compound; case; method; Q_Bader(Ti), mean [e]; Q_Bader(Zr), mean [e]; Q_Bader(O), mean [e]
polar orthorhombic (Pca21) ZrO2 with Ti on 12.5% of the cation sites; clamped to the polar phase's (001) plane at +2% biaxial strain, in its own lowest orientation, one quasi-random Zr28Ti4O64 cell; r2SCAN+rVV10; 2.36; 2.69; -1.32